Computed values

At the r2SCAN level, In$_{2}$Ga$_{2}$BSb$_{5}$ (I$\bar{4}$m2) shows a volume of 28.9 Å^3/atom.